The (21-31) surface of In6WO12 [R-3, #148] was studied in r²SCAN (remark: perhaps lowered by a distortion), where its surface energy per unit area equals 1.0 J m⁻².
Within r2SCAN+rVV10, the (10-1) surface of Na4PbSi2Se6 [C2, #5] is found to have a surface energy per unit area of 0.5 J m⁻².
Within r2SCAN+rVV10, the (331) surface of CdZn3O4 [P-43m, #215] (remark: may be polar) is found to have a surface energy per unit area of 1.4 J m⁻².
Within r²SCAN, the (101) surface of CaAgSb [Pnma, #62] is found to have a surface energy per unit area of 0.7 J m⁻².
The (11-2) surface of B2F4 [P21/c] was studied in r2SCAN+rVV10, where its surface energy per unit area equals 0.2 J m⁻².
The (101) surface of NaErF4 [I41/amd, #141] was studied in r²SCAN, where its surface energy per unit area equals 0.6 J m⁻².
Within r²SCAN, the (001) surface of SrCaLaBiO6 [Pc] (remark: may be polar) is found to have a surface energy per unit area of 1.2 J m⁻².
Within r²SCAN, the (001) surface of DyPt8P2 [C2/m, #12] is found to have a surface energy per unit area of 1.1 J m⁻².
Within r²SCAN, the (10-14) surface of ScInTe2 [R-3m, #166] is found to have a surface energy per unit area of 0.3 J m⁻².
The (331) surface of Fe2MnGe [Fm-3m, #225] was studied in r²SCAN, where its surface energy per unit area equals 1.8 J m⁻².
Within r²SCAN, the (110) surface of LiSc4Se5S [C2/m, #12] is found to have a surface energy per unit area of 0.5 J m⁻².
Within r²SCAN, the (110) surface of AgIn2AsS2 [Cc] is found to have a surface energy per unit area of 0.5 J m⁻².